CuMgGe [P4/nmm, no. 129] by r²SCAN+rVV10 → average volume per atom 16.2 A^3/atom
CeSbNTe2 [R-3m, no. 166] by DFT-r2SCAN → ρ_calc 6.51 g cm⁻³, formation energy with respect to competing phases 66 meV/atom, atomization energy per atom 4.06 eV atom⁻¹
Na2Cd3GeTe3Se3 [P1], (001) surface by DFT-r2SCAN → surface energy 0.23 J/m²
AlInSb2 [I-42d, no. 122] by r²SCAN+rVV10 → G 27 GPa, Young's modulus 69 GPa
Ta2Dy2Pb3BaO12 [P21, no. 4], temperature: 300 by Boltzmann equation in r²SCAN → orientation-averaged phonon thermal conductivity at 300 K from r²SCAN Boltzmann transport calculations 1.08 W/(m·K), lowest directional κ_L at 300 K (r2SCAN, phonon BTE) 0.98 W/(m·K), lattice thermal conductivity anisotropy ratio κ_max/κ_min at 300 K (BTE, r2SCAN) 1.21, r2SCAN average phonon linewidth-to-frequency ratio at 300 K 5.2 %, relative coherence contribution to the lattice thermal conductivity at 300 K (r2SCAN) 55 %
ZrTe2Se [P21/m], (10-3) surface by r²SCAN+D4 → vacuum work function 4.73 eV
Al3Mo2B2 [Cmmm, no. 65] by DFT-PBEsol → magnetic moment per atom 0.00 μB per atom
LiRb3Br4 [R-3c, no. 167], temperature: 300 by PET-MAD, anharmonic (SCPH), on a structure that the potential relaxed and DFT didn't → static ω_min in the supercell (SCPH, ML potential, T = 300 K) 14 cm-1, static frequency of the softest cell-doubling mode at 300 K (SCPH, machine-learned potential) 25 cm-1, static frequency of the lowest-lying zone-centre optic mode, provided it is polar, at 300 K by SCPH with a machine-learning interatomic potential 34 cm-1, lattice anharmonicity σ for thermal plus zero-point displacements at 300 K by SCPH with a machine-learning force field 0.38, MLIP-based SCPH lattice vibrational free energy at 300 K -76.0 meV/atom, SCPH stabilisation temperature with a machine-learned force field 0.0 K